Calculated properties

compound  symmetry  case  theory  remark  result
bare monoclinic HfO2(001)  -  surface O atom (bonded to 2 Hf, and to C of the adsorbate; 0.2 Å above the adsorbate-free surface's top heavy atom) beside intact adsorbed acetylacetone (enol), coverage 0.95 per nm²  HSE06 ΔSCF on r2SCAN+rVV10 geometries  its lab check passed, but had no case like this; the surface is metastable, as it has a lower form; at best metastable, as a reacted form is lower; a bond of the surface opens  core-level O 1s binding energy (from the vacuum level of the adsorbate-free surface, calibrated to one measured line) 537.03 eV; core-level O 1s binding-energy shift (relative to the substrate's own line) 0.98 eV
LuIrSn  P-62m  r2SCAN structure  HSE06 + Boltzmann transport with a constant mean free path  the same calculation in r2SCAN missed its lab check; so anisotropic that a polycrystal's value can lie far from the mean  apparent carrier density from the size of the mean Hall coefficient at 295 K 1.46 ×10²² cm⁻³; Hall mobility at 295 K per nm of mean free path 2.36 cm²/(V s)
AlN(0001) with 3/4 ML NH₂ and 1/4 ML NH₃ on the top-layer Al atoms  -  reaction Mo(CO)6 → Mo(CO)5* + CO, supercell area of 1.00 nm²  HSE06-D3(BJ)//r2SCAN+rVV10  r2SCAN+rVV10 missed its lab check on barriers; the polar slab has an unscreened field  activation barrier (from the adsorbed state) 1.37 eV; transition-state energy (relative to the separated reactants) 0.89 eV
interstitial-type H defect near the boundary of non-crystalline HfO₂ on non-crystalline InGa₃Zn₂O₈  -  amorphous InGa₃Zn₂O₈ layer, 1.9 Å away from interface 2, bonded to 1 oxygen when the charge is +1 and to 1 indium when it is -1, Fermi level at the top of the valence band of amorphous InGa₃Zn₂O₈, with respect to H₂ molecules  HSE06  one site in one model; includes a wider rearrangement of the stack; not checked against measurements  formation energy (charge +1) -3.44 eV
non-crystalline InGaZnO₄ formed by cooling at 270 kelvin per picosecond  -  Ga atom (bonded to 4 O; 3.30 Å from the defect) at an O vacancy holding one H (charge +1; as H on metal; the missing O was bonded to 2 In and 2 Zn; nearest metals Zn at 2.0 Å, Zn at 2.0 Å, In at 2.1 Å, Zn at 3.2 Å and Ga at 3.3 Å)  r²SCAN  not checked against measurements; a learned potential made the glass; includes a lasting rearrangement of the glass; without the cell's charged background, about 0.2 eV higher per unit of positive charge; with the core hole its sign may differ  initial-state Ga 1s binding-energy shift (relative to its element's mean in the defect-free film) -0.28 eV; initial-state Ga 1s binding-energy shift (relative to the same atom without the defect) -0.23 eV
bare (110)-oriented molybdenum surface  -  surface Mo atom (bonded to 10 Mo, and to Mo of the adsorbate; level with the adsorbate-free surface's top heavy atom) beside reacted MoF6 (split into F4Mo (on Mo) and 2 × F (on Mo)), adsorption density 0.89 nm⁻²  r2SCAN ΔSCF on r2SCAN+rVV10 geometries  its lab check passed, but had no case like this; other products may be lower  core-level Mo 3d5/2 binding energy (from the Fermi level, calibrated to one measured line) 227.59 eV; core-level Mo 3d5/2 binding-energy shift (relative to the substrate's own line) -0.31 eV; initial-state part of the Mo 3d5/2 shift (relative to the substrate's own line) -0.32 eV; final-state (screening) part of the Mo 3d5/2 shift (relative to the substrate's own line) 0.01 eV
α-Al₂O₃  -  Zn-on-Al substitution, charge state -1, free-carrier scattering neglected, defect concentration 1 × 10²⁰ cm⁻³, T = 300 K, RTA  HSE06 (partly with r2SCAN force constants) + T-matrix and Boltzmann transport  the same calculation in r2SCAN missed its lab check on dopants that give free carriers; the defect's scattering is probably a little low  phonon frequency (below which 50% of the heat is carried) 4.2 THz; phonon mean free path (below which 50% of the heat is carried) 45 nm
unimolecular decomposition SeO₂F⁻ → O⁻ + SeOF in vacuum  -  -  ωB97M-V//ωB97X-D3(BJ)  not checked against measurements  dissociation energy at 0 K 5.30 eV
W (110), bare  -  reaction [C5H7O2]* + Mo(MeCp)(CO)2(NO) → [C5H7O2]Mo(MeCp)(CO)(NO)* + CO (Mo(MeCp)(CO)2(NO) = dicarbonyl(methylcyclopentadienyl)(nitrosyl)molybdenum) at a full inhibitor layer of acetylacetone (enol) (bound by Hacac → C5H7O2* + ½ H2; 2.7 per nm²), 1.48 nm² supercell, gas pressure 10 Pa  transition-state theory on rev-vdW-DF2//r2SCAN+rVV10  not checked against measurements; a spectator ligand has slipped on or left its metal; an unconfirmed saddle; the separated products may be too high; with estimated vibrations  log10 of the net rate per site in s⁻¹, ignoring competing reactions (150 °C) -30.5; log10 of the net rate per site in s⁻¹, ignoring competing reactions (250 °C) -25.7; log10 of the net rate per site in s⁻¹, ignoring competing reactions (350 °C) -22.3
Al_Si defect 2.1 Å beneath the Sc-terminated (010) surface of ScSi  -  axes c < a < b  BEEF-vdW on rescaled rev-vdW-DF2 geometries  the same calculation in rev-vdW-DF2 missed its lab check on pure metals; run without spin, though it may be magnetic; reference state: run without spin, though it may be magnetic  segregation energy (from the like site 5.4 Å deep, negative if this site is favored) -0.11 eV
bare Ru(0001)  -  reaction MoCl5 → MoCl4* + Cl* at a full inhibitor layer of butanal (bound by butanal → C4H7O* + ½ H2; 3.8 per nm²), less one molecule per cell,, 1.57 nm² cell, gas at 10 Pa  transition-state theory on r2SCAN+rVV10  not checked against measurements; from a constrained structure, not a true saddle; the inhibitors move aside, over an unknown barrier; with estimated vibrations  Arrhenius activation energy of the reaction from the adsorbed state (400 °C) 0.18 eV; log10 of the prefactor of the reaction from the adsorbed state in s⁻¹ (400 °C) 13.2; log10 of the rate constant of the reaction from the adsorbed state in s⁻¹ (400 °C) 11.8; log10 of the reverse rate constant in s⁻¹ (400 °C) 11.7; log10 of the forward rate per site in s⁻¹, ignoring the reverse reaction (400 °C) 4.1
the reaction ring-C6* → chain-C6* on Si-terminated CoSi2(111)  -  chain-C6: a chain of bare carbon atoms, ring-C6: a ring of bare carbon atoms  harmonic transition-state theory on RPBE//rev-vdW-DF2  -  log10 of the forward rate constant in s⁻¹ (200 °C) 7.5; log10 of the forward rate constant in s⁻¹ (300 °C) 8.6; log10 of the forward rate constant in s⁻¹ (400 °C) 9.3
adlayer of dmap on Si-terminated NiSi2(111)  -  1.54 nm² cell, dmap: 1-dimethylamino-2-propoxide  rev-vdW-DF2  -  work function (0.7 per nm²) 3.82 eV; mean Bader charge per adsorbate (0.7 per nm²) -0.78 e; work function (1.3 per nm²) 3.22 eV; mean Bader charge per adsorbate (1.3 per nm²) -0.80 e; work function (2.0 per nm²) 2.83 eV; mean Bader charge per adsorbate (2.0 per nm²) -0.81 e
polar orthorhombic (Pca21) HfO2 with V on 12.5% of the cation sites and compensating vacancies on 3.12% of the cation sites  -  stress-free, one quasi-random Hf27V4O64 cell  PBEsol  not checked against measurements  Hill bulk modulus 168 GPa; Hill shear modulus 79 GPa
HF adsorbed on bare Ag(111)  -  coverage 0.87 per nm², intact  vdW-DF2  the same calculation in r2SCAN+rVV10 missed its lab check  adsorption energy (negative if bound) -0.14 eV
In_Sn point defect in suspended monolayer SnO  -  -  HSE06  the defect holds the carrier little better than the perfect sheet does; an unsure charge correction; such values missed their lab check  transition level above valence band (-1/-2) 4.32 eV; transition level below conduction band (-1/-2) -0.33 eV; transition level relative to the vacuum level (-1/-2) -1.78 eV
dissociation of gaseous Hf(SiH₃)₄ into Hf(SiH₃)₃ and SiH₃  -  -  r2SCAN-D4//ωB97X-D3(BJ)  not checked against measurements  bond dissociation energy at 0 K 2.48 eV
interstitial H in amorphous In-Ga-Zn-O with an In:Ga:Zn atomic ratio of 2:1:2  -  -  HSE06 + transition-state theory with r2SCAN prefactors  a learned potential made the glass; the activation energy is too high, to judge by measurements  standard deviation over samples of the activation energy of the defect's diffusivity (charge +1, 100 to 400 °C) 0.20 eV
zinc-blende InP  F-43m  interstitial In, charge +1, atom: In with 4 P at 2.53 to 2.69 Å and 1 In at 3.09 Å, bonded to the defect's own In  HSE06 ΔSCF on r2SCAN geometries  such values missed their lab check, which had only other elements; one k-point can split like atoms by about 0.3 eV  core-level In 3d binding-energy shift (relative to the perfect crystal) 0.40 eV
diamond cubic Si  Fd-3m  interstitial N, charge -1, C2 symmetry  PBEsol at r2SCAN's lattice  -  mean distance from N to 2 Si neighbours (for the defect's N, 64-site cell, one k-point) 1.668 Å
aqueous reaction [SnF₃(OH)₂(H₂O)]⁻ (OC-6, S = 0) → [SnF₃(OH)₂]⁻ (TBPY-5, S = 0)  -  water gained or lost referenced to the liquid  ωB97M-V/SMD//B3LYP-D4 with no outer waters  not checked against measurements  standard Gibbs energy change at 25 °C 14.0 kJ/mol
dissociative attachment of a free electron to InCl(OH) (gas phase, products In(OH)⁻ and Cl)  -  -  B2GP-PLYP-D3(BJ)//ωB97X-D3(BJ)  not checked against measurements  thermochemical threshold energy at 0 K 1.87 eV
one W adatom on freestanding perfect h-BN monolayer with the in-plane lattice expanded by 2% biaxially  -  -  HSE06+rVV10 on r2SCAN+rVV10 geometries  not checked against measurements; the top is a crossing of two electronic states; assumes that the spin changes freely  barrier to pass through the sheet from where it lands 4.33 eV
amorphous In-Ga-Zn-O (In:Ga:Zn = 2:1:1)  -  Ga atom (bonded to 4 O; 3.09 Å from the defect) at an O vacancy (charge +2; the missing O was bonded to 3 In and 1 Zn; nearest metals Zn at 2.1 Å, In at 2.2 Å, In at 2.8 Å, In at 2.9 Å and Ga at 3.1 Å)  r²SCAN  such values missed their lab check; a learned potential made the glass; includes a lasting rearrangement of the glass  quadrupole coupling C_Q of ⁷¹Ga 14.0 MHz; field-gradient asymmetry η 0.71
amorphous In-Ga-Zn-O (In:Ga:Zn = 5:1:3)  -  Zn atom (bonded to 5 O; to 4 O without the defect; 3.89 Å from the defect) at interstitial H (charge -1; as a hydroxyl; nearest metals Zn at 2.4 Å, Zn at 2.5 Å, In at 2.5 Å, In at 2.9 Å and In at 3.3 Å)  r²SCAN  such values missed their lab check; a learned potential made the glass; it may ionize in a larger cell; metals trap two of the electrons, and in HSE06 such forms are almost never as stable as charge +1; includes a lasting rearrangement of the glass; the sign means little, as η is near 1  quadrupole coupling C_Q of ⁶⁷Zn -19.7 MHz; field-gradient asymmetry η 0.91
α-cristobalite SiO2(101) with 4.9 single silanols per nm²  -  reaction O-AlEt2* + H2O → O-AlEt(OH)* + C2H6 (co-reactant's ligand exchange; following O-H* + AlEt3 → O-AlEt2* + C2H6; the grafted Al is bonded to one O and one OH of the surface), 1.63 nm² cell  ωB97M-V//r2SCAN+rVV10  r2SCAN+rVV10 missed its lab check on barriers  activation barrier (from the adsorbed state) 0.94 eV; transition-state energy (relative to the separated reactants) -0.01 eV; reverse barrier (from the adsorbed products) 1.32 eV
Pt single atom + V_S(top) + V_S(bottom), nearest pair, in free-standing 1T-HfS₂ monolayer  -  initial adsorption site, periodic layer of 46 atoms per supercell  r2SCAN+rVV10  -  highest filled level relative to the vacuum (on the atom's side) -4.98 eV; lowest empty level relative to the vacuum (on the atom's side) -4.84 eV
Si(001)-(2×1):H surface, apart from the reacting sites  -  reaction NH3(g) → NH2* + H* (dissociative adsorption; NH2 goes to the Si atom and H to the Ge atom) at the two atoms of one dimer (bare Si and bare Ge), surface supercell of 2.36 nm²  transition-state theory on rev-vdW-DF2//r2SCAN+rVV10  r2SCAN+rVV10 missed its lab check on barriers  log10 of the rate of crossing the barrier in s⁻¹ (from the gas at 1 Torr, per free site, 600 °C) 4.4; log10 of the rate of crossing the barrier in s⁻¹ (from the gas at 1 Torr, per free site, 800 °C) 4.1; log10 of the rate of crossing the barrier in s⁻¹ (from the gas at 1 Torr, per free site, 1000 °C) 3.9; log10 of the rate constant of crossing the barrier in s⁻¹ (from the adsorbed state, 400 °C) 6.7; log10 of the rate constant of crossing the barrier in s⁻¹ (from the adsorbed state, 600 °C) 8.1; log10 of the rate constant of crossing the barrier in s⁻¹ (from the adsorbed state, 800 °C) 9.0
amorphous In-Ga-Zn-O (In:Ga:Zn = 1:3:2)  -  O atom (bonded to 2 Ga and 1 Zn; 3.81 Å from the defect) at interstitial H (charge +1; as a hydroxyl; nearest metals Zn at 2.4 Å, In at 2.5 Å, In at 2.8 Å, Ga at 2.9 Å and Zn at 2.9 Å)  HSE06 on r2SCAN geometries  such values missed their lab check; a learned potential made the glass  quadrupole coupling C_Q of ¹⁷O 5.01 MHz
silicon (space group Fd-3m) with a substitutional thallium concentration of 1.5×10²¹ atoms/cm³ (3.12 at.%)  -  periodic charge-neutral doping, pristine r2SCAN lattice constants, SOC not included  TASK on r2SCAN geometries  the same calculation in HSE06 missed its lab check; the mass is rough, as the band is strongly mixed  optical effective mass of the holes 0.364 m_e; unscreened plasma energy 2.42 eV
amorphous In-Ga-Zn oxide (In:Ga:Zn = 1:4:1)  -  O atom (bonded to 1 In and 2 Ga at 1.84 to 2.25 Å), defect-free, quenched sample 2  HSE06 on r2SCAN geometries  such values missed their lab check; a learned potential made the glass  quadrupole coupling C_Q of ¹⁷O -5.51 MHz
interstitial fluorine at the (103)/[010] symmetric tilt boundary in MoSi₂ (C11b structure)  -  one impurity atom per 0.99 nm²  RPBE  not checked against measurements  segregation energy from an interstitial site in bulk MoSi2 (negative if bound) (most stable site) -1.56 eV